First-principles data

Formula & Space group & Case & Functional & Remark & log₁₀ c$_{eq}$ (dissolved I atoms per host atom, T = 100 °C) & log₁₀ c$_{eq}$ (dissolved I atoms per host atom, T = 400 °C) & log₁₀ c$_{eq}$ (dissolved I atoms per host atom, T = 800 °C) \\
\hline
Al1 Ir1 & Pm-3m & I$_{\mathrm{i}}$, under 1 bar each of HI and H2, if no compound forms & RPBE on rescaled r2SCAN geometries & not checked against measurements; the real crystal is probably full of vacancies, unlike this ideal one; the small cell strains the interstitial, raising its energy & -181.5 & -102.9 & -66.3 \\
TiSi & Pnma & interstitial I, I takes a site of Si and pushes that atom out, under 1 bar each of HI and H2, if no compound forms & r2SCAN+rVV10 on rescaled r2SCAN geometries & not checked against measurements; the lowest interstitial has a host atom off its site, which may take a high barrier to reach; in the undisturbed crystal it would dissolve less, bind to vacancies much more strongly and perhaps move faster; the small cell strains the interstitial, raising its energy & -115.9 & -66.6 & -43.7 \\
TiC & Fm-3m & interstitial I, I takes a site of C and pushes that atom out, under 1 bar each of HI and H2, if no compound forms & RPBE on rescaled r2SCAN geometries & not checked against measurements; the small cell strains the interstitial, raising its energy & -133.2 & -76.0 & -49.4 \\
Rh1 Si1 & Pnma & I$_{\mathrm{i}}$, I takes a site of Si and pushes that atom out, under 1 bar each of HI and H2, if no compound forms & r²SCAN & not checked against measurements; the lowest interstitial has a host atom off its site, which may take a high barrier to reach; the small cell strains the interstitial, raising its energy & -87.7 & -51.0 & -33.9 \\
Al & Fm-3m & I$_{\mathrm{i}}$, I takes a site of Al and pushes that atom out, under 1 bar of I2, if no compound forms & r2SCAN+rVV10 on rescaled r2SCAN geometries & not checked against measurements; the small cell strains the interstitial, raising its energy & -89.2 & -50.9 & -33.1 \\